{"compound": "electron-impact dissociative attachment of TiOI2 gas forming TiOI and I⁻", "method": "PBE0-D3(BJ)//ωB97X-D3(BJ)", "remark": "not checked against measurements", "thermodynamic threshold energy at 0 K [eV]": 0.02}
{"compound": "gas-phase DI process e⁻ + GeCl(OH)3 → 2e⁻ + GeCl(OH)2⁺ + OH", "method": "ωB97M-V//ωB97X-D3(BJ)", "remark": "not checked against measurements", "thermodynamic threshold energy at 0 K [eV]": 12.28}
{"compound": "gas-phase dissociative ionization e⁻ + RhCp(CO)(PMe3) → RhCp(CO) + PMe3⁺ + 2 e⁻", "method": "PBE0-D3(BJ)//ωB97X-D3(BJ)", "remark": "not checked against measurements; a ground state's spin is unsure", "thermodynamic threshold energy at 0 K [eV]": 10.22}
{"compound": "gas-phase ion-pair formation e⁻ + GeEt2Cl2 → GeEtCl2⁻ + C2H5⁺ + e⁻", "method": "r²SCAN-D4//ωB97X-D3(BJ)", "remark": "not checked against measurements", "thermodynamic threshold energy at 0 K [eV]": 8.47}